{"formula": "H3PO4-mediated Si–O bond scission in the SiO2 model cluster SiF3-OSiH3 in water", "case": "1 M etchant, 3 more waters treated explicitly, associative channel", "xc": "r2SCAN-D4/SMD//B3LYP-D4", "remark": "this method missed its lab check", "free energy of the pre-reaction complex with respect to the isolated reactants at 25 °C [kJ/mol]": 21.7, "ΔG of the first intermediate (adduct) vs. separated reactants at 25 °C [kJ/mol]": 8.8, "relative free energy of TS2 at 25 °C (Si-O bond formation, separated reactants taken as zero) [kJ/mol]": 21.3, "free energy of intermediate 2 (an adduct) with respect to the isolated reactants at 25 °C [kJ/mol]": 9.3, "Int3 adduct free energy vs. free reactants (25 °C) [kJ/mol]": 17.1, "relative Gibbs free energy of transition state 4 at 25 °C (Si–O bond cleavage and H transfer, separated reactants = 0) [kJ/mol]": 42.1}
{"formula": "oxidation of the Ge–Si bond in GeH2(SiH3)-SiH3 (a cluster model of SiGe) by aqueous H2O2 in the presence of F⁻", "case": "3 additional explicit water molecules, 1 M preassociated etchant, stepwise oxidation", "xc": "ωB97M-V/SMD//B3LYP-D4", "remark": "this method missed its lab check", "free energy of the pre-reaction complex with respect to the isolated reactants at 25 °C [kJ/mol]": 25.7, "Gibbs free energy change at 25 °C from the separated reactants to transition state 1 (Si-F bond-forming step) [kJ/mol]": 44.4, "relative Gibbs free energy of Int1 (bond unbroken, 25 °C, separated reactants = 0) [kJ/mol]": 39.3, "Gibbs energy of the Ge–Si cleavage transition state (TS2) at 25 °C measured from the reactants at infinite separation [kJ/mol]": 50.9, "relative Gibbs free energy of intermediate 2 at 25 °C (bond broken and not replaced, separated reactants = 0) [kJ/mol]": 46.8, "Gibbs energy of the third intermediate relative to the separated reactants (with the bond broken and nothing in its place, 25 °C) [kJ/mol]": 43.9}
{"formula": "splitting of the Hf–N bond of Hf(OH)3-NHHf(OH)3 (a molecular model of the oxidised surface of hafnium nitride) on reaction with H3PO4 in water", "case": "3 added explicit waters, c(etchant) = 1 mol/L, via initial addition of the new group to the metal", "xc": "LC-ωPBE-D3(BJ)/SMD//B3LYP-D4", "remark": "this method missed its lab check; includes the metal's uptake of water; the metal may hold too few waters; forms with a further bridge, which can be much lower, were left out", "free energy of the pre-reaction complex with respect to the isolated reactants at 25 °C [kJ/mol]": -145.5, "Gibbs free energy change at 25 °C from the separated reactants to transition state 1 (Hf-O bond-forming step) [kJ/mol]": -134.8, "relative free energy of the pre-cleavage intermediate carrying a new non-aqua ligand on the metal (25 °C, sum of isolated reactants set to zero) [kJ/mol]": -211.8, "Gibbs free energy of the product complex relative to the separated reactants at 25 °C [kJ/mol]": -261.4}
{"formula": "Ge-Si bond breaking by F⁻(aq) in SiGe modeled as a Ge(SiH3)(OH)2-SiH3 cluster", "case": "1 M etchant, 4 more waters treated explicitly, associative channel", "xc": "LC-ωPBE-D3(BJ)/SMD//B3LYP-D4", "remark": "this method missed its lab check", "free energy of the pre-reaction complex with respect to the isolated reactants at 25 °C [kJ/mol]": 22.5, "Gibbs free energy change at 25 °C from the separated reactants to transition state 1 (Ge-F bond-forming step) [kJ/mol]": 39.1, "ΔG of the first intermediate (adduct) vs. separated reactants at 25 °C [kJ/mol]": 34.9, "Gibbs energy of the Ge–Si cleavage transition state (TS2) at 25 °C measured from the reactants at infinite separation [kJ/mol]": 137.4, "relative Gibbs energy ΔG of INT2 (bond cleaved, incoming group bound to the central atom, 25 °C, separated reactants as zero) [kJ/mol]": 132.5, "Gibbs free energy of TS3 (2 H transfers) relative to the separated reactants at 25 °C [kJ/mol]": 144.5}
{"formula": "the aqueous cleavage of the Si-C bond of Si(CH2SiH3)2F-CH2SiH3 (a cluster model of SiC or SiCO) by HF2⁻", "case": "3 further explicit waters, etchant at 1 mol/L, direct path with no adduct", "xc": "r2SCAN-D4/SMD//B3LYP-D4", "remark": "this method missed its lab check", "free energy of the pre-reaction complex with respect to the isolated reactants at 25 °C [kJ/mol]": 24.8, "Gibbs energy of the transition state relative to the separated reactants (Si-F forms, Si-C breaks and H transfer, 25 °C) [kJ/mol]": 145.8, "Gibbs free energy of the product complex relative to the separated reactants at 25 °C [kJ/mol]": -69.9}
{"formula": "aqueous germanium–hydrogen bond oxidation in the GeH2(SiH3)–H cluster model of SiGe with H2O2 as the oxidant", "case": "extra explicit H2O: 3, etchant: 1 mol/L, mechanism: one-step oxidation", "xc": "ωB97M-V/C-PCM//B3LYP-D4", "remark": "this method missed its lab check", "free energy of the pre-reaction complex with respect to the isolated reactants at 25 °C [kJ/mol]": 35.4, "Gibbs free energy of the product complex relative to the separated reactants at 25 °C [kJ/mol]": -331.7}
{"formula": "the aqueous cleavage of the B-N bond of B(OH)2-NHBH2 (a cluster model of boron nitride) by HF2⁻", "case": "3 further explicit waters, etchant at 1 mol/L, associative path", "xc": "ωB97M-V/C-PCM//B3LYP-D4", "remark": "this method missed its lab check", "free energy of the pre-reaction complex with respect to the isolated reactants at 25 °C [kJ/mol]": 16.6, "Gibbs free energy change at 25 °C from the separated reactants to transition state 1 (B-F bond-forming step) [kJ/mol]": 46.8, "ΔG of the first intermediate (adduct) vs. separated reactants at 25 °C [kJ/mol]": 23.9, "G_rel of the 2nd TS (H transfer, 25 °C, reference: reactants at infinite separation) [kJ/mol]": 67.9, "free energy of intermediate 2 (an adduct) with respect to the isolated reactants at 25 °C [kJ/mol]": 65.7, "Gibbs free energy of the product complex relative to the separated reactants at 25 °C [kJ/mol]": -31.1}
{"formula": "Ge-Sn bond breaking by F⁻(aq) in GeSn modeled as a GeH3-SnH3 cluster", "case": "3 more waters included explicitly, 1 mol dm⁻³ etchant, proceeds directly with no adduct", "xc": "r2SCAN-D4/SMD//B3LYP-D4", "remark": "this method missed its lab check", "free energy of the pre-reaction complex with respect to the isolated reactants at 25 °C [kJ/mol]": 32.4, "Gibbs energy of the first transition state relative to the separated reactants (Ge-F forms, Ge-O forms and Ge-Sn breaks, 25 °C) [kJ/mol]": 117.3, "Gibbs free energy of the intermediate (bond cleaved, new group on the central atom) relative to the separated reactants at 25 °C [kJ/mol]": 101.3, "G_rel of the 2nd TS (H transfer, 25 °C, reference: reactants at infinite separation) [kJ/mol]": 131.4, "Gibbs free energy of the product complex relative to the separated reactants at 25 °C [kJ/mol]": 81.3}
{"formula": "aqueous Si–O scission in a Si(OSiH3)(OH)2-OSiH3 cluster used to model SiO2 (H2O as the attacking species, H2PO4⁻ as the assisting anion)", "case": "1 M etchant, 3 more waters treated explicitly, associative channel", "xc": "ωB97M-V/C-PCM//B3LYP-D4", "remark": "this method missed its lab check", "free energy of the pre-reaction complex with respect to the isolated reactants at 25 °C [kJ/mol]": 9.6, "Gibbs free energy change at 25 °C from the separated reactants to transition state 1 (Si-O bond-forming step) [kJ/mol]": 58.8, "ΔG of the first intermediate (adduct) vs. separated reactants at 25 °C [kJ/mol]": 48.7, "free energy of intermediate 2 (an adduct) with respect to the isolated reactants at 25 °C [kJ/mol]": 46.7, "Gibbs free energy of TS3 (Si-O bond cleavage and H transfer) relative to the separated reactants at 25 °C [kJ/mol]": 54.0, "Gibbs free energy of the product complex relative to the separated reactants at 25 °C [kJ/mol]": 22.9}
{"formula": "HF-mediated Si–N bond cleavage in the Si(NH2)2F-NH2 cluster model of SiN_x in water", "case": "1 M etchant, 3 more waters treated explicitly, associative channel", "xc": "DLPNO-CCSD(T)/CBS//B3LYP-D4 plus ωB97M-V/SMD solvation", "remark": "this method missed its lab check", "free energy of the pre-reaction complex with respect to the isolated reactants at 25 °C [kJ/mol]": 18.8, "Gibbs free energy change at 25 °C from the separated reactants to transition state 1 (Si-F bond-forming step) [kJ/mol]": 25.4, "ΔG of the first intermediate (adduct) vs. separated reactants at 25 °C [kJ/mol]": -45.8, "free energy of intermediate 2 (an adduct) with respect to the isolated reactants at 25 °C [kJ/mol]": -46.5, "Gibbs energy of the Si–N cleavage transition state (TS2) at 25 °C measured from the reactants at infinite separation [kJ/mol]": -21.7, "Gibbs free energy of the product complex relative to the separated reactants at 25 °C [kJ/mol]": -127.6}
{"formula": "the aqueous cleavage of the Hf-O bond of Hf(OH)3-OHf(OH)3 (a cluster model of HfO2) by acetic acid", "case": "3 further explicit waters, etchant at 1 mol/L, a path on which the metal first binds the new group", "xc": "LC-ωPBE-D3(BJ)/SMD//B3LYP-D4", "remark": "this method missed its lab check; includes the metal's uptake of water; the metal may hold too few waters; forms with a further bridge, which can be much lower, were left out", "free energy of the pre-reaction complex with respect to the isolated reactants at 25 °C [kJ/mol]": -87.5, "Gibbs free energy change at 25 °C from the separated reactants to transition state 1 (Hf-O bond-forming step) [kJ/mol]": -74.0, "Gibbs free energy at 25 °C of intermediate Int1 (after the metal binds a new ligand other than water, before bond cleavage) referenced to the infinitely separated reactants [kJ/mol]": -138.5, "ΔG(IM2) relative to isolated reactants (bond unbroken, new metal-bound group other than H₂O, T = 25 °C) [kJ/mol]": -94.4, "Gibbs free energy change from the isolated reactants to transition state 3 (hafnium–oxygen bond scission) at 25 °C [kJ/mol]": -84.2, "Gibbs free energy of the product complex relative to the separated reactants at 25 °C [kJ/mol]": -91.8}
{"formula": "aqueous etch step in which HF plus H3O⁺ breaks the Si-O bond of Si(OH)3-OH", "case": "explicit solvation by 3 extra waters, 1 molar etchant in preassociated form, associative channel", "xc": "LC-ωPBE-D3(BJ)/SMD//B3LYP-D4", "remark": "this method missed its lab check", "free energy of the pre-reaction complex with respect to the isolated reactants at 25 °C [kJ/mol]": 26.7, "G_rel of the 1st TS (Si–F formation with 3-fold H transfer, 25 °C, separated reactants as reference) [kJ/mol]": 63.6, "ΔG(INT) vs. separated reactants (adduct, 25 °C) [kJ/mol]": 19.7, "Gibbs energy of the Si–O cleavage transition state (TS2) at 25 °C measured from the reactants at infinite separation [kJ/mol]": 30.4, "Gibbs free energy of the product complex relative to the separated reactants at 25 °C [kJ/mol]": 4.1}
{"formula": "HF-mediated Sn–O bond scission in the SnO2 model cluster Sn(OH)3-OSn(OH)3 in water", "case": "no further explicit waters, etchant at 1 mol/L, a path on which the metal first binds the new group", "xc": "ωB97M-V/C-PCM//B3LYP-D4", "remark": "this method missed its lab check; includes the metal's uptake of water; the metal may hold too few waters; forms with a further bridge, which can be much lower, were left out", "free energy of the pre-reaction complex with respect to the isolated reactants at 25 °C [kJ/mol]": 3.6, "Gibbs free energy at 25 °C of intermediate Int1 (after the metal binds a new ligand other than water, before bond cleavage) referenced to the infinitely separated reactants [kJ/mol]": -55.1, "G_rel of the 2nd TS (H transfer, 25 °C, reference: reactants at infinite separation) [kJ/mol]": 11.3, "ΔG(IM2) relative to isolated reactants (bond unbroken, new metal-bound group other than H₂O, T = 25 °C) [kJ/mol]": -45.3, "Gibbs free energy change from the isolated reactants to transition state 3 (tin–oxygen bond scission) at 25 °C [kJ/mol]": 2.6, "Gibbs free energy of the product complex relative to the separated reactants at 25 °C [kJ/mol]": 7.5}
{"formula": "hydrolytic Si–O scission aided by NH3(aq) in the Si(CH3)(OH)2-OSiH3 cluster representing a low-k SiCOH dielectric", "case": "1 M etchant, 3 more waters treated explicitly, associative channel", "xc": "ωB97M-V/SMD//B3LYP-D4", "remark": "this method missed its lab check", "free energy of the pre-reaction complex with respect to the isolated reactants at 25 °C [kJ/mol]": 19.3, "ΔG_TS1 referenced to the separate reactants (Si–O bond making and H transfer, T = 25 °C) [kJ/mol]": 63.5, "ΔG(INT) vs. separated reactants (adduct, 25 °C) [kJ/mol]": 61.6, "Gibbs energy of the Si–O cleavage transition state (TS2) at 25 °C measured from the reactants at infinite separation [kJ/mol]": 69.8, "Gibbs free energy of the product complex relative to the separated reactants at 25 °C [kJ/mol]": 28.0}
{"formula": "aqueous-phase Ge–Si bond scission by HF2⁻ in the Ge(OSiH3)2(SiH3)-SiH3 model cluster for SiGe under native oxide", "case": "1 M etchant, 3 more waters treated explicitly, associative channel", "xc": "ωB97M-V/C-PCM//B3LYP-D4", "remark": "this method missed its lab check", "free energy of the pre-reaction complex with respect to the isolated reactants at 25 °C [kJ/mol]": 27.5, "ΔG of the first intermediate (adduct) vs. separated reactants at 25 °C [kJ/mol]": 33.3, "relative Gibbs energy ΔG of INT2 (bond cleaved, incoming group bound to the central atom, 25 °C, separated reactants as zero) [kJ/mol]": 137.8, "Gibbs free energy of the product complex relative to the separated reactants at 25 °C [kJ/mol]": -32.1}
{"formula": "the aqueous cleavage of the Si-Si bond of SiH2(OH)-Si(GeH3)3 (a cluster model of SiGe) by OH⁻", "case": "3 further explicit waters, etchant at 1 mol/L, associative path", "xc": "ωB97M-V/C-PCM//B3LYP-D4", "remark": "this method missed its lab check", "free energy of the pre-reaction complex with respect to the isolated reactants at 25 °C [kJ/mol]": -10.5, "Gibbs free energy change at 25 °C from the separated reactants to transition state 1 (Si-O bond-forming step) [kJ/mol]": 36.0, "ΔG of the first intermediate (adduct) vs. separated reactants at 25 °C [kJ/mol]": 8.0, "relative Gibbs energy ΔG of INT2 (bond cleaved, incoming group bound to the central atom, 25 °C, separated reactants as zero) [kJ/mol]": -52.0, "G(TS3, H transfer) − G(isolated reactants) at 25 °C [kJ/mol]": -25.5, "Gibbs free energy of the product complex relative to the separated reactants at 25 °C [kJ/mol]": -92.4}
{"formula": "aqueous-phase Si–C bond cleavage by H2O in a SiF3-CH3 cluster model of low-k organosilicate glass", "case": "2 additional explicit water molecules, pure water, associative mechanism", "xc": "DLPNO-CCSD(T)/CBS//B3LYP-D4 plus ωB97M-V/SMD solvation", "remark": "this method missed its lab check", "free energy of the pre-reaction complex with respect to the isolated reactants at 25 °C [kJ/mol]": 27.6, "Gibbs free energy change at 25 °C from the separated reactants to transition state 1 (Si-O bond-forming step) [kJ/mol]": 33.9, "ΔG of the first intermediate (adduct) vs. separated reactants at 25 °C [kJ/mol]": 31.9, "G_rel of the 2nd TS (H transfer, 25 °C, reference: reactants at infinite separation) [kJ/mol]": 58.9, "free energy of intermediate 2 (an adduct) with respect to the isolated reactants at 25 °C [kJ/mol]": 58.3, "Gibbs energy of the third transition state relative to the separated reactants (Si-C breaks and 2 H transfers, 25 °C) [kJ/mol]": 173.1}
{"formula": "Si–H bond cleavage in the silicon cluster model SiH(SiH3)2-H by OH⁻ in aqueous solution", "case": "no further explicit waters, etchant at 1 mol/L, associative path", "xc": "DLPNO-CCSD(T)/CBS//B3LYP-D4 plus ωB97M-V/SMD solvation", "remark": "this method missed its lab check; with so few waters the separated reactants lie too high, so the etchant seems too reactive", "free energy of the pre-reaction complex with respect to the isolated reactants at 25 °C [kJ/mol]": 19.2, "Gibbs free energy change at 25 °C from the separated reactants to transition state 1 (Si-O bond-forming step) [kJ/mol]": 30.1, "ΔG(INT) vs. separated reactants (adduct, 25 °C) [kJ/mol]": -10.7, "Gibbs free energy ΔG at 25 °C of the second transition state, in which the Si–H bond breaks and hydrogen is transferred, referenced to infinitely separated reactants [kJ/mol]": 29.9, "Gibbs free energy of the product complex relative to the separated reactants at 25 °C [kJ/mol]": -75.5}
{"formula": "B-O bond breaking by F⁻(aq) in B2O3 modeled as a B(OH)2-OB(OH)2 cluster", "case": "1 M etchant, 3 more waters treated explicitly, associative channel", "xc": "r2SCAN-D4/SMD//B3LYP-D4", "remark": "this method missed its lab check", "free energy of the pre-reaction complex with respect to the isolated reactants at 25 °C [kJ/mol]": 3.0, "Gibbs free energy change at 25 °C from the separated reactants to transition state 1 (B-F bond-forming step) [kJ/mol]": 26.2, "ΔG(INT) vs. separated reactants (adduct, 25 °C) [kJ/mol]": 1.3, "Gibbs energy of the B–O cleavage transition state (TS2) at 25 °C measured from the reactants at infinite separation [kJ/mol]": 59.4, "Gibbs free energy of the product complex relative to the separated reactants at 25 °C [kJ/mol]": 2.2}
{"formula": "splitting of Si(OH)3-OH at its Si-O bond by HF with water as the solvent", "case": "1 further explicit water, etchant at 1 mol/L, associative path", "xc": "ωB97M-V/SMD//B3LYP-D4", "remark": "this method missed its lab check", "free energy of the pre-reaction complex with respect to the isolated reactants at 25 °C [kJ/mol]": 22.5, "G_rel of the 1st TS (Si–F formation with 2-fold H transfer, 25 °C, separated reactants as reference) [kJ/mol]": 77.8, "ΔG(INT) vs. separated reactants (adduct, 25 °C) [kJ/mol]": 18.5, "Gibbs energy of the Si–O cleavage transition state (TS2) at 25 °C measured from the reactants at infinite separation [kJ/mol]": 18.7, "Gibbs free energy of the product complex relative to the separated reactants at 25 °C [kJ/mol]": -8.7}
{"formula": "Ge-Si oxidation reaction of Ge(SiH3)2(OH)-SiH3 (a molecular model of SiGe) with aqueous peroxyacetic acid", "case": "stepwise oxidative pathway, 1 M etchant, 3 added explicit waters", "xc": "LC-ωPBE-D3(BJ)/SMD//B3LYP-D4", "remark": "this method missed its lab check", "free energy of the pre-reaction complex with respect to the isolated reactants at 25 °C [kJ/mol]": 16.2, "ΔG(INT) vs. separated reactants (bond intact, 25 °C) [kJ/mol]": 60.5, "Gibbs energy of the second transition state relative to the separated reactants (Ge-O forms, Ge-Si breaks and O-O breaks, 25 °C) [kJ/mol]": 88.9, "Gibbs free energy of the product complex relative to the separated reactants at 25 °C [kJ/mol]": -422.6}
{"formula": "the aqueous cleavage of the Si-Si bond of Si(SiH3)(CH3)(OH)-SiH3 (a cluster model of silicon with carbon) by OH⁻", "case": "3 further explicit waters, etchant at 1 mol/L, associative path", "xc": "PBE0-D3(BJ)/SMD//B3LYP-D4", "remark": "this method missed its lab check", "free energy of the pre-reaction complex with respect to the isolated reactants at 25 °C [kJ/mol]": -10.5, "ΔG_TS1 referenced to the separate reactants (Si–O bond making and H transfer, T = 25 °C) [kJ/mol]": 46.7, "ΔG of the first intermediate (adduct) vs. separated reactants at 25 °C [kJ/mol]": 39.7, "Gibbs free energy of TS2 (Si–Si bond cleavage) relative to the separated reactants at 25 °C [kJ/mol]": 54.7, "relative Gibbs energy ΔG of INT2 (bond cleaved, incoming group bound to the central atom, 25 °C, separated reactants as zero) [kJ/mol]": -1.9, "G(TS3, H transfer) − G(isolated reactants) at 25 °C [kJ/mol]": 1.4}
{"formula": "aqueous Si(OSiH3)3-NHSiH3 + HF reaction (Si–N cleavage, silicon oxynitride cluster model)", "case": "1 M etchant, 3 more waters treated explicitly, associative channel", "xc": "LC-ωPBE-D3(BJ)/SMD//B3LYP-D4", "remark": "this method missed its lab check", "free energy of the pre-reaction complex with respect to the isolated reactants at 25 °C [kJ/mol]": 29.4, "ΔG_TS1 referenced to the separate reactants (Si–F bond making and H transfer, T = 25 °C) [kJ/mol]": 59.8, "ΔG of the first intermediate (adduct) vs. separated reactants at 25 °C [kJ/mol]": 54.7, "G_rel of the 2nd TS (H transfer, 25 °C, reference: reactants at infinite separation) [kJ/mol]": 51.2, "free energy of intermediate 2 (an adduct) with respect to the isolated reactants at 25 °C [kJ/mol]": -0.1, "Gibbs free energy change from the isolated reactants to transition state 3 (silicon–nitrogen bond scission) at 25 °C [kJ/mol]": 20.6}
{"formula": "the aqueous cleavage of the Si-O bond of Si(OH)-O at a corner of the cage Si4O6, whose other corners bear H (a cluster model of SiO2) by HF2⁻", "case": "3 further explicit waters, etchant at 1 mol/L, associative path", "xc": "LC-ωPBE-D3(BJ)/SMD//B3LYP-D4", "remark": "this method missed its lab check", "free energy of the pre-reaction complex with respect to the isolated reactants at 25 °C [kJ/mol]": 17.7, "Gibbs free energy change at 25 °C from the separated reactants to transition state 1 (Si-F bond-forming step) [kJ/mol]": 38.9, "ΔG(INT) vs. separated reactants (adduct, 25 °C) [kJ/mol]": 14.2, "Gibbs energy of the Si–O cleavage transition state (TS2) at 25 °C measured from the reactants at infinite separation [kJ/mol]": 25.9, "Gibbs free energy of the product complex relative to the separated reactants at 25 °C [kJ/mol]": -50.7}